Calculated properties

Formula & Symmetry & System & Functional & Remark & Voronoi atomic spin population ρ [electrons] \\
\hline
monoclinic HfO$_2$ & P2$_1$/c & Y$_\text{Hf}$-Y$_\text{Hf}$ complex, charge -1, spin 1/2, about C1 symmetry, nucleus: Y with 7 O at 2.17 to 2.31 Å, part of the defect, 2.26 Å from the atom with the most spin & DD-PBE0 on HSE06 geometries & a lower, rearranged state exists & -0.004 \\